Computed values

crystal & space group & functional & remark & bulk modulus [GPa] \\
\hline
VIr2 & I4_1/amd, No. 141 & DFT-PBEsol & - & 331 \\
ZrTa7C4 & P3m1, No. 156 & PET-MAD-S 1.6 (machine-learned potential) & - & 233 \\
Ga2Si2O7 & C2/m, No. 12 & DFT-PBEsol & - & 185 \\
ZrInSn2 & P4/mmm, No. 123 & MACE-MPA-0 (machine-learned potential) & - & 75 \\
HfSc5Rh4In6 & Amm2, No. 38 & PET-OMat-S (machine-learned potential) & - & 92 \\
Pd6InBi2 & P-62m, No. 189 & MACE-MPA-0 (machine-learned potential) & - & 111 \\
HfSn2GeO8 & Immm, No. 71 & DFT-PBEsol & - & 203 \\
YUBi2 & P4/mmm, No. 123 & PET-OMat-S (machine-learned potential) & - & 55 \\
Sc3Mn2PdGe3 & Amm2, No. 38 & DFT (r2SCAN) & not the ground state; doubtful & 101 \\
InAl4PSb4 & I-4, No. 82 & DFT-PBEsol & - & 57 \\
VMo3Ru12 & Imm2, No. 44 & PET-OMAD-S (machine-learned potential) & - & 292 \\
RbBrF & I4/mmm, No. 139 & DFT-PBEsol & - & 22 \\
Fr2Na3Br5 & C2/m, No. 12 & PET-MAD-S 1.6 (machine-learned potential) & - & 15 \\
Pt6AlIn & Fm-3m & DFT (r2SCAN) & - & 233 \\
FeTi2Si2 & C2/m & PET-OMat-S (machine-learned potential) & - & 160 \\
WHf2S6 & P-31m, No. 162 & PET-OMat-S (machine-learned potential) & - & 104 \\